oxygen vacancy in amorphous indium–gallium–zinc oxide (In:Ga:Zn atomic ratio 1:1:2) by HISS (remark: a learned potential made the glass; not checked against measurements) → standard deviation over samples of the +2/0 transition level, between each charge's most stable site 0.18 eV
interstitial H in amorphous In-Ga-Zn oxide (In:Ga:Zn = 10:1:1) by DD-PBE0 (remark: a learned potential made the glass; not checked against measurements; some of its traps are shallow in r2SCAN, and may ionise in a larger cell) → standard deviation over samples of the +1/-1 transition level, between each charge's most stable site 0.11 eV
an O vacancy in amorphous In-Ga-Zn oxide (In:Ga:Zn = 1:3:6) by r2SCAN (remark: a learned potential made the glass; not checked against measurements; the RPA puts such levels lower in energy) → standard deviation over samples of the +2/0 transition level, between each charge's most stable site 0.11 eV
H_i in a-In-Ga-Zn-O (In:Ga:Zn = 3:1:2) by HISS (remark: a learned potential made the glass; not checked against measurements; some of its traps are shallow in r2SCAN, and may ionise in a larger cell) → standard deviation over samples of the +1/-1 transition level, between each charge's most stable site 0.14 eV
H interstitial in amorphous Ga-Zn-O (Ga:Zn = 1:1) by HISS (remark: a learned potential made the glass; not checked against measurements) → s.d. across samples of the charge transition level (CTL) for +1/-1 (each charge at its own lowest-energy site, hydride-only data for charge -1) 0.20 eV, standard deviation over samples of the +1/-1 transition level, between each charge's most stable site 0.20 eV
interstitial H in amorphous In2O3 by DD-PBE0 (remark: a learned potential made the glass; not checked against measurements; some of its traps are shallow in r2SCAN, and may ionise in a larger cell) → standard deviation over samples of the +1/-1 transition level, between each charge's most stable site 0.17 eV
a-InGaZnO$_{4}$:H_i by HSE06 (remark: a learned potential made the glass; not checked against measurements; the RPA puts such levels lower in energy) → s.d. across samples of the charge transition level (CTL) for +1/-1 (each charge at its own lowest-energy site, hydride-only data for charge -1) 0.08 eV
H_i in a-In-Ga-Zn-O (In:Ga:Zn = 4:1:1) by DD-PBE0 (remark: a learned potential made the glass; not checked against measurements; some of its traps are shallow in r2SCAN, and may ionise in a larger cell) → standard deviation over samples of the +1/-1 transition level, between each charge's most stable site 0.11 eV
H_i in a-In-Ga-Zn-O (In:Ga:Zn = 2:1:2) by HSE06 (relaxed in HSE06) (remark: a learned potential made the glass; not checked against measurements; the RPA puts such levels lower in energy; some of its traps are shallow in r2SCAN, and may ionise in a larger cell) → standard deviation over samples of the +1/-1 transition level, between each charge's most stable site 0.10 eV
H interstitial in amorphous In-Zn-O (In:Zn = 1:5) by DD-PBE0 (remark: a learned potential made the glass; not checked against measurements) → s.d. across samples of the charge transition level (CTL) for +1/-1 (each charge at its own lowest-energy site, hydride-only data for charge -1) 0.19 eV
H interstitial in amorphous In-Zn-O (In:Zn = 1:1) by DD-PBE0 (remark: a learned potential made the glass; not checked against measurements; some of its traps are shallow in r2SCAN, and may ionise in a larger cell) → standard deviation over samples of the +1/-1 transition level, between each charge's most stable site 0.23 eV
an O vacancy in amorphous In-Ga-Zn oxide (In:Ga:Zn = 1:3:2) by r2SCAN (remark: a learned potential made the glass; not checked against measurements; the RPA puts such levels lower in energy) → standard deviation over samples of the +2/0 transition level, between each charge's most stable site 0.18 eV
H interstitial in amorphous In-Zn-O (In:Zn = 1:3) by HISS (remark: a learned potential made the glass; not checked against measurements; some of its traps are shallow in r2SCAN, and may ionise in a larger cell) → standard deviation over samples of the +1/-1 transition level, between each charge's most stable site 0.22 eV